r2SCAN meta-GGA run on In2Ga2BAs5 (space group No. 8), neutral antisite In on the As sublattice (site 1 of 5), supercell of 50 atoms finished: mean outward relaxation of the nearest neighbours around the defect = 0.151 angstrom, greatest distance moved by any host atom = 0.286 angstrom
r2SCAN meta-GGA run on LaFe4Al8 (space group No. 139), neutral Al-site vacancy (10-fold site), supercell of 26 atoms finished: mean outward relaxation of the nearest neighbours around the defect = -0.026 angstrom, greatest distance moved by any host atom = 0.153 angstrom
r2SCAN meta-GGA run on Sc3GeN2 (space group No. 194), neutral Sc-site vacancy (6-fold site), supercell of 36 atoms finished: mean outward relaxation of the nearest neighbours around the defect = 0.165 angstrom, greatest distance moved by any host atom = 0.167 angstrom
DFT (PBEsol) run on SnGeSTe (space group No. 6), neutral antisite S on the Te sublattice, supercell of 32 atoms finished: mean outward relaxation of the nearest neighbours around the defect = -0.122 angstrom, greatest distance moved by any host atom = 0.185 angstrom
r2SCAN meta-GGA run on Ti5Ge2Sb (space group No. 140), neutral Sb-site vacancy, supercell of 32 atoms finished: mean outward relaxation of the nearest neighbours around the defect = -0.031 angstrom, greatest distance moved by any host atom = 0.069 angstrom
DFT (PBEsol) run on MnPdNi4 (space group F-43m), neutral Ni-on-Pd antisite, 24-atom cell finished: mean outward relaxation of the nearest neighbours around the defect = -0.026 angstrom, greatest distance moved by any host atom = 0.031 angstrom
r2SCAN meta-GGA run on In2Ga2SnO8 (space group No. 12), neutral O-site vacancy (next to 1 In and 2 Sn), supercell of 39 atoms finished: mean outward relaxation of the nearest neighbours around the defect = -0.259 angstrom, greatest distance moved by any host atom = 1.314 angstrom
r2SCAN meta-GGA run on Ga2Al2As3Sb (space group Cmm2), neutral As vacancy (site 1 of 2), 32-atom cell finished: mean outward relaxation of the nearest neighbours around the defect = -0.304 angstrom, greatest distance moved by any host atom = 0.603 angstrom
r2SCAN meta-GGA run on Sc3ZrSn2N2 (space group No. 156), neutral N-site vacancy (next to 3 Sc and 3 Zr), supercell of 32 atoms finished: mean outward relaxation of the nearest neighbours around the defect = 0.080 angstrom, greatest distance moved by any host atom = 0.088 angstrom
r2SCAN meta-GGA run on Ga6NPAs4 (space group Cm), neutral As vacancy (site 2 of 4), 36-atom cell finished: mean outward relaxation of the nearest neighbours around the defect = -0.184 angstrom, greatest distance moved by any host atom = 0.706 angstrom
r2SCAN meta-GGA run on Cu2CdSnS3Se (space group No. 8), neutral Cu-site vacancy, supercell of 32 atoms finished: mean outward relaxation of the nearest neighbours around the defect = -0.027 angstrom, greatest distance moved by any host atom = 0.147 angstrom
r2SCAN meta-GGA run on RbSnCl3 (space group No. 148), neutral antisite Sn on the Cl sublattice, supercell of 30 atoms finished: mean outward relaxation of the nearest neighbours around the defect = -0.477 angstrom, greatest distance moved by any host atom = 1.637 angstrom
r2SCAN meta-GGA run on LaCu3Ga4 (space group No. 123), neutral Ga-site vacancy, supercell of 32 atoms finished: mean outward relaxation of the nearest neighbours around the defect = -0.016 angstrom, greatest distance moved by any host atom = 0.075 angstrom
r2SCAN meta-GGA run on YRhAl5 (space group No. 123), neutral antisite Y on the Al sublattice (11-fold site), supercell of 56 atoms finished: mean outward relaxation of the nearest neighbours around the defect = 0.112 angstrom, greatest distance moved by any host atom = 0.157 angstrom
r2SCAN meta-GGA run on PtCu8 (space group No. 139), neutral Cu-site vacancy (next to 11 Cu and 1 Pt), supercell of 27 atoms finished: mean outward relaxation of the nearest neighbours around the defect = -0.020 angstrom, greatest distance moved by any host atom = 0.051 angstrom
r²SCAN+rVV10 run on Pb4S3Se (space group P2/m), neutral Se vacancy, 32-atom cell finished: mean outward relaxation of the nearest neighbours around the defect = -0.126 angstrom, greatest distance moved by any host atom = 0.159 angstrom
r2SCAN meta-GGA run on Ag5In3 (space group No. 156), neutral Ag-site vacancy (site 4 of 5), supercell of 32 atoms finished: mean outward relaxation of the nearest neighbours around the defect = -0.047 angstrom, greatest distance moved by any host atom = 0.175 angstrom
r2SCAN meta-GGA run on ScTl2BiSe4 (space group P2/m), neutral Bi-on-Tl antisite (site 1 of 2), 32-atom cell finished: mean outward relaxation of the nearest neighbours around the defect = 0.004 angstrom, greatest distance moved by any host atom = 0.251 angstrom
r²SCAN+rVV10 run on W3ReS2Se6 (space group No. 6), neutral W-site vacancy (site 1 of 3), supercell of 24 atoms finished: mean outward relaxation of the nearest neighbours around the defect = -0.006 angstrom, greatest distance moved by any host atom = 0.412 angstrom
r2SCAN meta-GGA run on Ta3WMo8 (space group No. 1), neutral Mo-site vacancy (site 7 of 8), supercell of 24 atoms finished: mean outward relaxation of the nearest neighbours around the defect = -0.032 angstrom, greatest distance moved by any host atom = 0.084 angstrom
r2SCAN meta-GGA run on Hf6Fe5Ni (space group No. 71), neutral Fe-site vacancy (site 2 of 3), supercell of 24 atoms finished: mean outward relaxation of the nearest neighbours around the defect = -0.045 angstrom, greatest distance moved by any host atom = 0.056 angstrom
r2SCAN meta-GGA run on La2ZnCrO6 (space group No. 148), neutral Cr-site vacancy, supercell of 40 atoms finished: mean outward relaxation of the nearest neighbours around the defect = 0.226 angstrom, greatest distance moved by any host atom = 0.556 angstrom
r2SCAN meta-GGA run on ZrNbCu2Si4 (space group No. 99), neutral Cu-site vacancy, supercell of 32 atoms finished: mean outward relaxation of the nearest neighbours around the defect = -0.054 angstrom, greatest distance moved by any host atom = 0.137 angstrom
r2SCAN meta-GGA run on CaPt7Sb2P2 (space group I4/mmm), neutral P vacancy, 24-atom cell finished: mean outward relaxation of the nearest neighbours around the defect = -0.047 angstrom, greatest distance moved by any host atom = 0.137 angstrom
r2SCAN meta-GGA run on CaPdAlSi2 (space group I-4m2), neutral Pd vacancy, 45-atom cell finished: mean outward relaxation of the nearest neighbours around the defect = -0.039 angstrom, greatest distance moved by any host atom = 0.044 angstrom
r2SCAN meta-GGA run on Ca2Cu3ZnGe4 (space group No. 115), neutral Cu-site vacancy (4-fold site), supercell of 30 atoms finished: mean outward relaxation of the nearest neighbours around the defect = 0.023 angstrom, greatest distance moved by any host atom = 0.060 angstrom
r2SCAN meta-GGA run on MgZr6Sn (space group No. 187), neutral Zr-site vacancy (site 2 of 2), supercell of 24 atoms finished: mean outward relaxation of the nearest neighbours around the defect = -0.026 angstrom, greatest distance moved by any host atom = 0.130 angstrom
r2SCAN meta-GGA run on ScPtAg (space group No. 129), neutral Sc-site vacancy, supercell of 24 atoms finished: mean outward relaxation of the nearest neighbours around the defect = -0.148 angstrom, greatest distance moved by any host atom = 0.404 angstrom
r2SCAN meta-GGA run on CdZnSSe (space group No. 6), neutral Se-site vacancy (site 2 of 4), supercell of 32 atoms finished: mean outward relaxation of the nearest neighbours around the defect = -0.218 angstrom, greatest distance moved by any host atom = 0.813 angstrom
r2SCAN meta-GGA run on Ge7C (space group No. 44), neutral Ge-site vacancy (site 5 of 7), supercell of 32 atoms (remark: doubtful: the result may have an error that comes from the set-up or the analysis) finished: mean outward relaxation of the nearest neighbours around the defect = 0.576 angstrom
r2SCAN meta-GGA run on Sn3Ge9Si2 (space group No. 1), neutral antisite Sn on the Ge sublattice (site 5 of 9), supercell of 28 atoms finished: mean outward relaxation of the nearest neighbours around the defect = 0.128 angstrom, greatest distance moved by any host atom = 0.153 angstrom
r2SCAN meta-GGA run on TaNb2Si2 (space group No. 127), neutral Si-site vacancy, supercell of 30 atoms finished: mean outward relaxation of the nearest neighbours around the defect = -0.018 angstrom, greatest distance moved by any host atom = 0.149 angstrom